With DFT (r2SCAN), we obtain for the (-221) surface of Mg4TiN4 (P-1) (ending in Mg4TiN4 over Mg4TiN4, from the bulk band edges) an E$_{vac}$ − E$_{VBM}$ of 4.21 eV.
With DFT (r2SCAN), we obtain for LuNbO$_{4}$(001) (No. 13) (terminated by O over O and LuNb, from the bulk band edges) an E$_{vac}$ − E$_{VBM}$ of 7.80 eV.